Calculated properties

| Formula | System | Theory | Result |
|---|---|---|---|
| second transition state in the aqueous cleavage of the Si-N bond of Si(NH2)3-NHSiH3 (a cluster model of silicon nitride) by water | 3 further explicit waters, in pure water, associative path; at this point: H transfer | B3LYP-D4/C-PCM | Si-N distance (bond to the leaving group) 1.938 Å; magnitude of the imaginary frequency 722 cm-1 |
| third intermediate in the aqueous cleavage of the Si-N bond of Si(NH2)3-NHSi(OH)3 (a cluster model of silicon nitride) by water | 3 further explicit waters, in pure water, associative path; at this point: adduct | B3LYP-D4/C-PCM | Si-N distance (bond to the leaving group) 1.942 Å; Si-O distance (new bond) 1.646 Å; angle between the new bond and the bond to the leaving group 92 degrees |
| Si(NH2)3-N(SiH3)2 cluster model of silicon nitride at the third transition state of Si–N cleavage by HF(aq) | 3 further explicit waters, etchant at 1 mol/L, associative path; at this point: Si-O forms | B3LYP-D4/C-PCM | Si-N distance (bond to the leaving group) 1.766 Å; magnitude of the imaginary frequency 130 cm-1; Si-O distance (forming bond) 2.788 Å; angle between the forming bond and the bond to the leaving group 171 degrees |
| intermediate in the aqueous cleavage of the Si-N bond of Si(OH)3-NH2 (a cluster model of silicon nitride) by water | no further explicit waters, etchant at 1 mol/L, associative path; at this point: adduct | B3LYP-D4/C-PCM | Si-N distance (bond to the leaving group) 1.990 Å |
| the first intermediate in the aqueous cleavage of the Si-N bond of Si(OH)2F-NHSiH3 (a cluster model of silicon nitride) by HF | 3 further explicit waters, etchant at 1 mol/L, associative path; at this point: adduct | B3LYP-D4/C-PCM | Si-N distance (bond to the leaving group) 1.724 Å |
| seventh transition state in the aqueous cleavage of the Si-N bond of Si(NH2)F2-NH2 (a cluster model of silicon nitride) by F⁻ | 3 further explicit waters, etchant at 1 mol/L, associative path; at this point: Si-N breaks | B3LYP-D4/C-PCM | Si-N distance (bond to the leaving group) 2.718 Å; magnitude of the imaginary frequency 120 cm-1 |
| second intermediate in the aqueous cleavage of the Si-N bond of SiH2(NH2)-NHSiH3 (a cluster model of hydrogen-rich nitride or polysilazane) by F⁻ | 3 further explicit waters, etchant at 1 mol/L, associative path; at this point: adduct | B3LYP-D4/C-PCM | Si-N distance (bond to the leaving group) 1.736 Å; Si-F distance (new bond) 1.745 Å; angle between the new bond and the bond to the leaving group 91 degrees |
| the second transition state in the aqueous cleavage of the Si-N bond of Si(NH2)3-NH2 (a cluster model of silicon nitride) by OH⁻ with N(CH3)4⁺ | 3 further explicit waters, etchant at 1 mol/L, its parts already together, associative path; at this point: H transfer | B3LYP-D4/C-PCM | Si-N distance (bond to the leaving group) 1.926 Å; magnitude of the imaginary frequency 950 cm-1 |